Computed values

| Compound | Space group | System | Theory | Remark | Result |
|---|---|---|---|---|---|
| B3GaN2P2 | Pmm2, orthorhombic | at 8 GPa | rVV10 | doubtful | hole mass (harmonic mean over directions) 0.288 m_e |
| LaSnAlTiO6 | F-43m | - | PBEsol | doubtful | hole mass (harmonic mean over directions) 0.832 m_e |
| ordered WSe0.75Te1.25 | P3m1, trigonal | +1.6% biaxial strain in the (0001) plane | PBE | - | hole mass (harmonic mean over directions) 1.135 m_e |
| BaAlGaO3Br2 | P-62c | - | AM05 | doubtful | hole mass (harmonic mean over directions) 0.734 m_e |
| ordered Cd0.5Zn0.5In2O4 | F-43m, cubic | at 20 GPa | PBEsol | doubtful | hole mass (harmonic mean over directions) 1.606 m_e |
| ordered ZnSn0.5Ge0.5O3 | R3, rhombohedral | +1.6% biaxial strain in the (0001) plane | PBEsol | - | hole mass (harmonic mean over directions) 3.625 m_e; energy relative to the unstrained cell 6.166 meV/atom; mean in-plane stress, positive in tension 6.089 GPa |
| Ge2N2O | Cmc21, orthorhombic | -0.5% uniaxial strain along [001] | r2SCAN | - | hole mass (harmonic mean over directions) 1.445 m_e; energy relative to the unstrained cell 0.240 meV/atom; uniaxial stress, positive in tension -1.249 GPa |
| GeSiO4 | I-4 | -3% uniaxial strain along [100], other dimensions held | PBE | doubtful | hole mass (harmonic mean over directions) 6.668 m_e |
| ordered W0.5Mo0.5SSe | P3m1, trigonal | +1.5% biaxial strain in the (0001) plane, other dimensions held | GFN1-xTB (tight binding) | - | hole mass (harmonic mean over directions) 0.672 m_e; energy relative to the unstrained cell 4.957 meV/atom; mean in-plane stress, positive in tension 2.796 GPa |
| ordered Sc0.5Al0.5N | Pna21, orthorhombic | -2.25% biaxial strain in the (100) plane | optB88-vdW | - | hole mass (harmonic mean over directions) 0.691 m_e |
| ordered Cd0.5Mg0.5S0.5Se0.5 | P3m1, trigonal | +1.5% biaxial strain in the (11-20) plane, other dimensions held | rSCAN | - | hole mass (harmonic mean over directions) 0.482 m_e |
| SnGeSi2O8 | P3 | - | PBE | doubtful | hole mass (harmonic mean over directions) 2.764 m_e |